Crystal & Space group & System & Theory & Remark & Result \\
\hline
Σ31 (7-32)[11-2] symmetric tilt grain boundary in fcc Al & - & - & PBEsol & the same calculation in r2SCAN missed its lab check & γ_GB 0.477 J m-2 \\
c-indium(III) oxide & - & C_O–W_In, charge +1, C1 symmetry, atom: the defect's C, with 1 W, 3 In and 1 O as neighbours & r²SCAN & - & ω_E (stiffest axis, all other atoms clamped) 965 1/cm; second-highest vibrational wavenumber from the single-atom partial Hessian (all other atoms frozen) 471 1/cm; Einstein wavenumber along the softest principal axis (all other atoms fixed) 443 1/cm \\
beta-silicon nitride & - & Pt_Si center, charge -1, spin 1/2, about C1 symmetry, nucleus: Pt with 4 N at 1.97 to 2.12 Å, part of the defect and with the most spin & HSE06 & - & atomic spin population (Voronoi partitioning) 0.544 electrons; spin-up minus spin-down s occupation in the atom's PAW sphere 0.004 electrons; PAW-sphere p spin population of the atom 0.013 electrons; d-projected spin magnetization within the atom's PAW sphere 0.471 electrons \\
CaF2 & Fm-3m & interstitial Li & DD-RSH-CAM & the guest may have taken a host atom's site; this charge state isn't settled & distance between Li and its nearest neighbor F in the -1 charge state 1.67 Å \\
gas-phase reaction Zr(OtBu)4 + NH3 → Zr(NH2)(OtBu)3 + tBuOH & - & - & transition-state theory on ωB97M(2)//PBE0-D3(BJ) & not checked against measurements; the saddle lies below the separated products; the barrier from the reactants' complex may be much higher & log10 of the effective first-order rate constant in s⁻¹ for 100 Pa of coreactant at 200 °C -4.9; log10 of the effective first-order rate constant in s⁻¹ for 100 Pa of coreactant at 300 °C -4.1; log10 of the effective first-order rate constant in s⁻¹ for 100 Pa of coreactant at 400 °C -3.5 \\
Mo & Im-3m & free-standing 1.78 nm thick (110) film, 8 atomic layers, 300 K, current along [001] & RPBE on rescaled r2SCAN geometries & not checked against measurements & ballistic conductance per unit width G/W 31.2 G₀/nm; specific ballistic conductance G_b/A 1.35 ×10¹⁵ S/m²; ballistic conductance per area normalized to the bulk value 1.08; conductivity relative to bulk at the same constant relaxation time 0.933 \\
a-Al2O3 (7.2 OH/nm²) & - & bis(ethylbenzene)molybdenum adsorbed on a full inhibitor layer of acetic acid (bound by AcOH + OH* → C2H3O2* + H2O; 5.4 per nm²), less one molecule per cell,, 1.11 nm² supercell & HSE06-D3(BJ)//r2SCAN+rVV10 & not checked against measurements; one patch of a glass that a learned potential made; the reference layer relaxed to a lower form; the slab has a lower form & ΔE_ads for the molecularly adsorbed state (negative = stable) -0.72 eV \\
amorphous In-Ga-Zn oxide (In:Ga:Zn = 4:2:3) & - & O atom (bonded to 2 In, 1 Ga and 1 Zn at 1.98 to 2.21 Å), defect-free, quenched sample 4 & r2SCAN with semicore states & such values missed their lab check; a learned potential made the glass & ¹⁷O NMR quadrupolar coupling parameter C_Q 1.83 MHz \\
bare amorphous HfO2 & - & reaction Hf(acac)2* + Hacac(g) → Hf(acac)3* + H* (on O) at a top Hf atom (originally bonded to 5 O), 1.19 nm² cell & HSE06-D3(BJ)//r2SCAN+rVV10 & not checked against measurements; a state may be metastable; crowded by its periodic images; one patch of a glass that a learned potential made & ligand-uptake reaction energy -1.15 eV \\
asymmetric 61.9° grain boundary (1 -5 5)/(-7 -1 1) (Σ17) in fcc Au & - & - & r²SCAN & - & site-to-nucleus distance of the largest interstitial site 2.37 Å \\
gas-phase reaction Al(C2H5)3 → AlH(C2H5)2 + C2H4 & - & - & transition-state theory on ωB97M(2)//PBE0-D3(BJ) with Lindemann falloff & the same calculation in ωB97M-V missed its lab check on main-group rates & log10(k/s⁻¹) at 300 °C and 100 Pa N2 0.6 \\
wurtzite AlN containing 25 at.% gadolinium relative to total cations & - & fully relaxed, single Al36Gd12N48 SQS & r2SCAN+rVV10 & - & average Born effective charge of Al perpendicular to the c axis 2.62 e; average Born effective charge of Al, ∥ c 2.71 e; average Born effective charge of Gd perpendicular to the c axis 3.21 e; average Born effective charge of Gd, ∥ c 3.41 e; average Born effective charge of N perpendicular to the c axis -2.77 e; average Born effective charge of N, ∥ c -2.89 e \\
W(CO)5 + CH3OH → WH(CH3O)(CO)5 (gas phase, oxidative addition) & - & - & transition-state theory with Eckart tunneling on r2SCAN-D4//ωB97X-D3(BJ) & the same calculation in ωB97M-V missed its lab check on rates; may be far slower at low pressure & log₁₀[k_∞(100 °C)/(cm³ molec⁻¹ s⁻¹)] -22.7; log₁₀[k_∞(200 °C)/(cm³ molec⁻¹ s⁻¹)] -20.9; log₁₀[k_∞(300 °C)/(cm³ molec⁻¹ s⁻¹)] -19.6; log₁₀[k_∞(400 °C)/(cm³ molec⁻¹ s⁻¹)] -18.7 \\
gaseous CHCl & - & name: chloromethylene & r2SCAN-D4//ωB97X-D3(BJ) & a ground state's spin is unsure & adiabatic ionization energy (AIE) 9.09 eV \\
zinc-blende InP & F-43m & Mo on In's site, in the growth that favours it most, with chemical potentials relative to the elements of -0.74 eV for Mo and 0 eV for In & r2SCAN+rVV10 with HSE06 band edges & the defect may not keep this charge in a larger cell; not checked against measurements & defect formation energy ΔH_D,q (q = -2, E_F = E_V) 6.32 eV \\
bare TiN(100) & - & reaction Ru(dmbd)(CO)3 → Ru(dmbd)(CO)2* + CO* (Ru(dmbd)(CO)3 = tricarbonyl(2,3-dimethylbutadiene)ruthenium) at a full inhibitor layer of trimethoxy(propyl)silane (bound by Si(nPr)(OMe)3 → SiC5H13O2* + CH3O*; 1.7 per nm²), 1.78 nm² cell, gas at 10 Pa & transition-state theory on rev-vdW-DF2//r2SCAN+rVV10 & not checked against measurements; an unconfirmed saddle; with estimated vibrations & log k_b (base 10, backward reaction, s⁻¹) at 250 °C 6.5 \\
low-density a-InGaZnO4 model with ρ = 5.24 g·cm⁻³ & - & In atom (neighbours O at 2.06, 2.06, 2.08 and 2.12 Å; nearest metal Zn at 3.17 Å; 3.74 Å from the defect) at an O vacancy (charge +1; the missing O was bonded to 1 In, 1 Ga and 1 Zn; nearest metals Ga at 1.5 Å, Zn at 2.0 Å, In at 2.4 Å, Zn at 3.0 Å and In at 3.6 Å) & HSE06 on r2SCAN geometries & a learned potential made the glass; this form is never the stable one in HSE06 & s-like net spin within the atom's PAW radius 0.003 electrons; atomic p spin population (PAW sphere) 0.002 electrons; local d spin magnetization in the PAW sphere 0.001 electrons \\
palladosilicide (palladium silicide) & - & r2SCAN-optimized geometry & r²SCAN & - & average carrier speed at the Fermi level 7.74 ×10⁵ m/s \\
amorphous In-Zn-O with In:Zn = 1:5 & - & O atom (neighbours Zn at 1.97 Å (which has 3 O), Zn at 1.97 Å (4 O), Zn at 2.11 Å (4 O), In at 2.15 Å (5 O); 3.37 Å from the defect) at an O vacancy (charge +1; the missing O was bonded to 1 In and 3 Zn; nearest metals Zn at 1.7 Å, Zn at 2.3 Å, Zn at 2.4 Å, In at 2.6 Å and Zn at 3.3 Å) & r²SCAN & not checked against measurements; a learned potential made the glass; this form is never the stable one in HSE06 & ¹⁷O Fermi contact term -49.1 MHz; principal ¹⁷O hyperfine coupling constant of smallest magnitude -35.7 MHz; ¹⁷O hyperfine tensor eigenvalue of second-largest magnitude -35.9 MHz; ¹⁷O hyperfine principal value (largest in magnitude) -75.5 MHz \\
hexagonal lanthana & P-3m1 & H_i–O_i, lowest-energy structure taken separately for each charge & DD-r2SCAN & not checked against measurements & lowest principal value of the force dipole tensor at defect charge q = +1, Fermi level at the top of the valence band (positive when it dilates the crystal) 9.2 eV; middle eigenvalue of the elastic dipole tensor, charge state +1, E_F at the valence band maximum (positive for lattice expansion) 16.4 eV; highest elastic dipole principal value for the defect with charge +1, Fermi level at the top of the valence band (expansion positive) 22.1 eV \\
rutile TiO2 with 2 Ti replaced by Al and 1 oxygen vacancy in a supercell of 16 formula units & - & most energetically favorable configuration examined, (110) film epitaxially constrained to the MoO2 lattice, symmetry P1 & PBEsol & not checked against measurements; the rutile cell can't hold a distortion that may lower it; for one orientation of the dopants & theoretical bandgap energy 2.09 eV \\
one W adatom on free-standing monolayer 1H-MoS2 with one Mo replaced by Nb & - & - & rev-vdW-DF2 on r2SCAN+rVV10 geometries & not checked against measurements; the path crosses beside the opening; assumes that the spin changes freely; a lower state that displaces an atom of the sheet isn't counted & permeation barrier across the sheet, referenced to the lowest-energy site 2.55 eV \\
gas-phase reaction Ti(NMe2)3(NEt2) → Ti(NHEt)(NMe2)3 + C2H4 & - & - & transition-state theory on ωB97M-V//PBE0-D3(BJ) & not checked against measurements & log10 of the high-pressure-limit rate constant in s⁻¹ at 200 °C -17.3; log10 of the high-pressure-limit rate constant in s⁻¹ at 300 °C -12.0; log10 of the high-pressure-limit rate constant in s⁻¹ at 400 °C -8.3 \\
hafnon (hafnium silicate) & - & H_i–H_i, charge -2, atom: Hf with 8 O at 2.10 to 2.33 Å, 2.9 Å from the defect & r²SCAN & - & ground-state q_Bader(Hf) 2.71 e; Δq_Bader(Hf) relative to the pristine bulk -0.03 e \\